Calculated properties

[harmonic transition-state theory on optB88-vdW//rev-vdW-DF2] bond-breaking step H2O* → OH* + hydrogen adatom on molybdenum (110) with a preadsorbed CH2CHCHCH2 density of 1.8 nm⁻², A = 1.12 nm² (remark: the same calculation in rev-vdW-DF2 missed its lab check on clean surfaces' barriers; the layer has a lower arrangement that the search missed; any barrier to entering the layer is left out): decadic logarithm of the reactive sticking coefficient at 300 °C in the absence of blocking by the layer = -0.3
[harmonic transition-state theory on RPBE//rev-vdW-DF2] reaction Rh(MeCp)(chd)* → Rh(chd)* + (MeCp)* on Rh(111) precovered with 7.6 O per nm², 1.57 nm² cell, chd: 1,3-cyclohexadiene (remark: the layer has a lower arrangement that the search missed; the search may have missed a lower arrangement of the layer; any barrier to entering the layer is left out; may be too fast, as any rise to the separated fragments isn't counted): decadic logarithm of the reactive sticking coefficient at 300 °C in the absence of blocking by the layer = -20.9
[harmonic transition-state theory on rev-vdW-DF2] the reaction Ir(acac)(CO)2* → Ir(CH3C(O)CC(CH3)O)(CO)2* + H* on Ir(111) precovered with 11.2 Al per nm², 1.61 nm² cell, acac: acetylacetonate (remark: this method missed its lab check on clean surfaces' barriers; the barrier may be far too high, as the path may not begin at the reactant's lowest pose; the surface itself rearranges; the search may have missed a lower arrangement of the layer; the barrier may be too low, as DFT didn't follow the whole path; may be too fast, as any rise to the separated fragments isn't counted): log10 of the probability of reaction per surface impingement from the gas at 300 °C = 0.0
[harmonic transition-state theory on RPBE//rev-vdW-DF2] elementary step Ru(acac)2(CO)2* → Ru(CH3C(O)CHC(CH2)O)(acac)(CO)2* + H* on Ru(0001) with 23.9 B nm⁻² preadsorbed, 1.59 nm² cell, acac: acetylacetonate (remark: the surface itself rearranges; the search may have missed a lower arrangement of the layer; may be too fast, as any rise to the separated fragments isn't counted): log10 of the probability of reaction per surface impingement from the gas at 300 °C = -22.6